Calculated properties

| formula | space group | functional | lowest optical phonon frequency at Γ (imaginary shown as negative) [cm^-1] |
|---|---|---|---|
| cerium nickel indium silicide Ce2Ni4InSi3 | P-4m2 | SevenNet-l3i5 (machine-learned potential) | 49.07 |
| manganese platinum antimonide MnPt5Sb | P4/mmm | DFT (LDA) | 77.05 |